Simulation summary

crystal, symmetry, theory, rms displacement along one axis at 298 K (Ca) [Å], rms displacement along one axis at 298 K (Ir) [Å], rms displacement along one axis at 298 K (B) [Å], rms displacement along one axis at 298 K (O) [Å]
CaIr(BO3)2, R-3, r2SCAN, 0.081, 0.058, 0.073, 0.084